{"compound": "BiLaMgBaO5", "space_group": "No. 44", "method": "HSE06 hybrid DFT", "average distance d_avg from Bi to the 7 nearest atoms [Å]": 2.461}
{"compound": "AuPd6Ba2B", "space_group": "No. 166", "system": "neutral Pd on the Au site, 40-atom cell", "method": "r2SCAN meta-GGA", "average DOS within approximately ±0.4 eV of the Fermi level [states/eV per atom]": 0.264}
{"compound": "Pt3IrBa2Ge4", "space_group": "No. 115", "system": "Sr-on-Ba substitution, 1 in 8", "method": "PET-OMAD-S (machine-learned potential)", "substitution energy E_sub [eV]": -0.27}
{"compound": "Lu6In2O", "space_group": "Fm-3m", "method": "MACE-MPA-0 (machine-learned potential)", "incompressibility [GPa]": 58}
{"compound": "MoYN3", "space_group": "No. 15", "system": "(001) slab, 8.6 Å film", "method": "HSE06 hybrid DFT", "ionization energy [eV]": 6.25}
{"compound": "GaIn7As5Sb3", "space_group": "No. 6", "method": "r²SCAN+SOC", "computed ε(lowest unoccupied) − ε(highest occupied) [eV]": 0.039}
{"compound": "β-Ge3N4", "space_group": "No. 176", "system": "Sc-on-Ge substitution, 1 in 12", "method": "DFT (PBEsol)", "remark": "doubtful: the moment doesn't fit the electron count, so bands are partly filled on this k-mesh", "total magnetization of the cell [Bohr magnetons]": 0.837, "highest spin moment of any atom [Bohr magnetons]": 0.165}
{"compound": "IrGeSe", "space_group": "No. 4", "method": "DFT (PBEsol)", "electron band mass [m_e]": 1.12}
{"compound": "1T-VS2", "space_group": "P-3m1", "method": "HISS", "magnetic moment per atom [μB/atom]": 0.33}
{"compound": "In3Co2", "space_group": "No. 164", "system": "(0001) slab, 10.5 Å film", "method": "r2SCAN meta-GGA", "work function Φ [eV]": 4.32}
{"compound": "Ga2Ca3Ge2", "space_group": "No. 71", "system": "(010) slab, 6.7 Å film", "method": "DFT (PBEsol)", "work function Φ [eV]": 3.53}
{"compound": "Al3Fe4Ta", "space_group": "No. 123", "method": "r²SCAN+rVV10", "average DOS within approximately ±0.4 eV of the Fermi level [states/eV per atom]": 0.655, "spin polarization near the Fermi level [%]": -21.71, "highest spin moment of any atom [Bohr magnetons]": 2.048}